Simulation summary

compound & symmetry & method & energy separation to the next conduction band at the CBM [eV] & closest approach in energy of the top valence band to the next lower band around the VBM [eV] & minimum eigenvalue of the hole effective-mass tensor [mₑ] & hole effective mass in the heaviest direction [mₑ] & abs(Ev↑ − Ev↓) [eV] & VB1–VB2 splitting at the VBM [eV] \\
\hline
h-YInO3 & - & r2SCAN+rVV10 & 1.11 & 0.00 & 1.49 & 3.68 & 0.00 & 0.11 \\
monoclinic ZrMo2O8 & C2/c & r2SCAN+rVV10 & 0.23 & 0.00 & 2.30 & 5.66 & 0.00 & 0.06 \\
ilmenite-type ZnSnO3 & R-3 & r²SCAN & 4.09 & 0.00 & 2.25 & 4.73 & 0.00 & 0.36 \\
Mg3Hg2Se5 & I-4m2 & r2SCAN+rVV10 & 2.13 & 0.00 & 0.59 & 20.51 & 0.00 & 0.00 \\
orthorhombic SrSi2O5 & Cmce & r²SCAN & 0.81 & 0.00 & 0.81 & 27.45 & 0.00 & 0.04 \\
monoclinic ordered MgSnAs1.5P0.5 & C2 & r²SCAN & 0.67 & 0.04 & 0.28 & 1.29 & 0.00 & 0.11 \\
orthorhombic Lu2Te3 & Fddd & r²SCAN & 1.10 & 0.00 & 0.47 & 0.47 & 0.00 & 0.00 \\
hexagonal YGaO3 & P6_3cm & r²SCAN & 1.18 & 0.00 & 2.29 & 5.77 & 0.00 & 0.12 \\
trigonal Lu2O2S & P-3m1 & r²SCAN & 2.65 & 0.00 & 0.69 & 7.26 & 0.00 & 0.00 \\
monoclinic Ca2BeN2 & P2_1/c & r²SCAN & 0.23 & 0.12 & 0.99 & 1.80 & 0.00 & 0.18 \\
trigonal CdSb2O6 & P-31m & r²SCAN & 4.15 & 0.05 & 1.85 & 13.57 & 0.00 & 0.32 \\
orthorhombic La3InTe6 & P2_12_12 & r2SCAN+rVV10 & 0.14 & 0.00 & 0.55 & 1.76 & 0.00 & 0.01 \\
orthorhombic SrLu2S4 & Pnma & r2SCAN+rVV10 & 0.73 & 0.07 & 0.42 & 2.32 & 0.00 & 0.20 \\
beta-Si3N4 & P63/m & r²SCAN & 0.25 & 0.52 & 0.91 & 1.85 & 0.00 & 1.17 \\
orthorhombic NaSCN & Pnma & r²SCAN & 0.03 & 0.00 & 0.82 & 11.08 & 0.00 & 0.03 \\
orthorhombic BaGe2O5 & Cmce & r²SCAN & 0.81 & 0.00 & 0.98 & 27.84 & 0.00 & 0.03 \\